Calculated properties

a-GeSe$_{2}$, one CO molecule, transition state at a single cell's bottleneck: centre to nearest atom of the empty glass 1.98 Å, shortest guest–glass separation O···Se 2.93 Å
functional: r2SCAN+rVV10
remark: a learned potential made the glass
q$_{Bader}$(molecule): -0.11 e
guest molecule bond length: 1.144 angstrom
maximum atomic displacement of the glass: 1.11 angstrom
distortion energy of the glass matrix: 0.47 eV

a-GeO$_{2}$, one HF molecule, most favorable site in one cell, center to nearest glass atom 2.63 Å before insertion, shortest contact after insertion 1.72 Å for H–O, no thermal motion
functional: r2SCAN+rVV10
remark: a learned potential made the glass
q$_{Bader}$(molecule): -0.02 e
guest molecule bond length: 0.967 angstrom
maximum atomic displacement of the glass: 0.28 angstrom
distortion energy of the glass matrix: 0.26 eV

Si-rich hydrogenated amorphous silicon nitride (a-SiN:H, 13 at.% H, Si$_{52}$N$_{56}$H$_{16}$ supercell), one N2 molecule, most favorable site in one cell, center to nearest glass atom 2.54 Å before insertion, shortest contact after insertion 2.44 Å for N–H, no thermal motion
functional: r2SCAN+rVV10
remark: the glass is a bond-switching model; for the intact gas, which may also react with the glass
q$_{Bader}$(molecule): -0.06 e
guest molecule bond length: 1.113 angstrom
maximum atomic displacement of the glass: 0.10 angstrom
distortion energy of the glass matrix: 0.02 eV

a-As$_{2}$Se$_{3}$, one triplet O2 molecule, most favorable site in one cell, center to nearest glass atom 2.8 Å before insertion, shortest contact after insertion 3.00 Å for O–As, no thermal motion
functional: r2SCAN+rVV10
remark: a learned potential made the glass; the search can miss sites where the gas takes an electron or reacts
q$_{Bader}$(molecule): -0.11 e
spin population on the molecule normalised to that of the free molecule: 0.95
guest molecule bond length: 1.230 angstrom
maximum atomic displacement of the glass: 0.65 angstrom
distortion energy of the glass matrix: 0.06 eV

a-Nb$_{2}$O$_{5}$, one H2O molecule, most favorable site in one cell, center to nearest glass atom 2.4 Å before insertion, shortest contact after insertion 1.64 Å for H–O, no thermal motion
functional: r2SCAN+rVV10
remark: a learned potential made the glass; for the intact gas, which may also react with the glass
q$_{Bader}$(molecule): 0.04 e
maximum intramolecular bond distance: 0.994 angstrom
maximum atomic displacement of the glass: 0.25 angstrom
distortion energy of the glass matrix: 0.53 eV

a-Y$_{2}$Si$_{2}$O$_{7}$, one N2 molecule, at one cell's bottleneck, in a ring of 2 Y, 3 Si and 5 O atoms, centred 1.1 Å from the nearest atom of the undisturbed glass, closest contact N to O 2.23 Å, at the transition state
functional: r2SCAN+rVV10
remark: a learned potential made the glass; bonds of the glass change; a lower path may be missing
q$_{Bader}$(molecule): -0.24 e
guest molecule bond length: 1.114 angstrom
maximum atomic displacement of the glass: 1.82 angstrom
distortion energy of the glass matrix: 1.71 eV

amorphous GeS2, one CO molecule, at one cell's lowest site, centred 2.98 Å from the nearest atom of the undisturbed glass, closest contact C to Ge 2.40 Å, at rest
functional: r2SCAN+rVV10
remark: a learned potential made the glass
q$_{Bader}$(molecule): -0.07 e
guest molecule bond length: 1.140 angstrom
maximum atomic displacement of the glass: 0.21 angstrom
distortion energy of the glass matrix: 0.08 eV

Si$_{40}$O$_{70}$ model of amorphous SiOₓ with x = 1.75, one triplet O2 molecule, static geometry at the minimum-energy site of one simulation cell, centre 3.11 Å from the closest atom of the guest-free glass, closest contact O···O = 3.08 Å
functional: r2SCAN+rVV10
remark: the glass is a bond-switching model; the search can miss sites where the gas takes an electron or reacts
q$_{Bader}$(molecule): -0.02 e
spin population on the molecule normalised to that of the free molecule: 0.99
guest molecule bond length: 1.225 angstrom
maximum atomic displacement of the glass: 0.05 angstrom
distortion energy of the glass matrix: 0.00 eV

a-Si$_{4}$O$_{5}$N$_{2}$, one Cl2 molecule, at one cell's bottleneck, in a ring of 7 Si, 3 N and 4 O atoms, centred 2.13 Å from the nearest atom of the undisturbed glass, closest contact Cl to O 2.57 Å, at the transition state
functional: r2SCAN+rVV10
remark: a learned potential made the glass; for the intact gas, which may also react with the glass
q$_{Bader}$(molecule): -0.03 e
guest molecule bond length: 1.952 angstrom
maximum atomic displacement of the glass: 0.81 angstrom
distortion energy of the glass matrix: 2.09 eV

a-ZnSnO$_{3}$, one H2O molecule, at one cell's bottleneck, in a ring of 3 Sn, 2 Zn and 5 O atoms, centred 1.67 Å from the nearest atom of the undisturbed glass, closest contact H to O 1.27 Å, at the transition state
functional: r2SCAN+rVV10
remark: a learned potential made the glass; bonds of the glass change; for the intact gas, which may also react with the glass
q$_{Bader}$(molecule): -0.04 e
maximum intramolecular bond distance: 1.078 angstrom
maximum atomic displacement of the glass: 1.12 angstrom
distortion energy of the glass matrix: 2.78 eV

organosilica glass (SiCOH) with equimolar CH3 and Si (model composition Si$_{22}$C$_{22}$O$_{33}$H$_{66}$), one Cl2 molecule, most favorable site in one cell, center to nearest glass atom 2.36 Å before insertion, shortest contact after insertion 2.66 Å for Cl–H, no thermal motion
functional: r2SCAN+rVV10
remark: the glass is a bond-switching model; for the intact gas, which may also react with the glass
q$_{Bader}$(molecule): -0.05 e
guest molecule bond length: 2.007 angstrom
maximum atomic displacement of the glass: 0.92 angstrom
distortion energy of the glass matrix: 0.14 eV

boron-doped amorphous silica (4 B per 15 Si, Si$_{30}$B$_{8}$O$_{72}$ supercell), one HF molecule, most favorable site in one cell, center to nearest glass atom 2.53 Å before insertion, shortest contact after insertion 1.62 Å for H–O, no thermal motion
functional: r2SCAN+rVV10
remark: the glass is a bond-switching model
q$_{Bader}$(molecule): -0.04 e
guest molecule bond length: 0.961 angstrom
maximum atomic displacement of the glass: 0.27 angstrom
distortion energy of the glass matrix: 0.11 eV